{"compound": "WO(C6H6) adsorbed on the W (110) facet", "method": "rev-vdW-DF2", "remark": "an adsorbate's ring lies on the surface, and has nearly left its metal", "shortest bond from adsorbate W to surface W [Å]": 2.54, "shortest bond from adsorbate C to surface W [Å]": 2.17, "shortest bond from adsorbate O to surface W [Å]": 1.98, "W-C bond length within the adsorbate [Å]": 2.49, "longest C-C bond length within the adsorbate [Å]": 1.49, "W-H bond length within the adsorbate [Å]": 2.11}